Crystal, Theory, log10 of the hole concentration in cm⁻³, log₁₀ of the solubility C_sol in cm⁻³, Supersaturation Δμ [eV]
"GaP grown in a hydrogen ambient (10^−2 bar, 700 °C, anion share 0.55) with Zn at a doping level of 10^17.1 cm⁻³ and given a post-growth anneal at 500 °C", r²SCAN, 17.07, 19.86, -1.07